First-principles data

Within r2SCAN+rVV10, the reaction EtOH → OEt* + H* (by O-H scission, on the surface's metal atoms; EtOH = ethanol) on bare TaN(100), cubic phase, distorted (A = 1.54 nm² per cell) (remark: this method missed its lab check on barriers; a structure isn't fully relaxed; the ideal slab's distortion is peculiar to this cell) is found to have an activation barrier from the adsorbed state of 0.82 eV and a TS energy relative to separated reactants of -0.48 eV.

The reaction LaCp3 → C15H14La* + H* (by C-H scission, on the surface's metal atoms; LaCp3 = tris(cyclopentadienyl)lanthanum) at a full inhibitor layer of aniline (bound by aniline → C6H6N* + ½ H2; 4.5 per nm²) on TiN (100), bare (A = 1.78 nm² per cell) was studied in rev-vdW-DF2//r2SCAN+rVV10 (remark: not checked against measurements; its electronic state is in doubt; other bonds change too), where its activation barrier from the adsorbed state equals 3.12 eV.

Within transition-state theory on rev-vdW-DF2//r2SCAN+rVV10, H2 adsorbed on amorphous HfO2 with 6.7 OH per nm², carrying the product of O-H* + CoCp2 → O-Co(C5H5)* + CpH (1.19 nm² cell, gas at 10 Pa) (remark: not checked against measurements; one patch of a glass that a learned potential made; the precursor's own reaction is doubtful; the reference surface relaxed to a lower form) is found to have a log10 of the equilibrium fractional coverage of the molecular (non-dissociated) precursor state at 250 °C, ignoring its reactions of -7.5.

Within r2SCAN+rVV10, the reaction HfCl4 → HfCl3* + Cl* at a full inhibitor layer of CF3C2H4SH (bound by CF3C2H4SH → C3H4SF3* + ½ H2; 5.7 per nm²), less one molecule per cell, on clean Ru(0001) (A = 1.57 nm² per cell) (remark: the inhibitors move aside, over an unknown barrier; the reference layer relaxed to a lower form) is found to have a Hf–Cl distance between the reacting atoms in the transition state of 3.03 Å, a Hf–Ru distance between the reacting atoms in the transition state of 2.70 Å and a Cl–Ru distance between the reacting atoms in the transition state of 2.38 Å.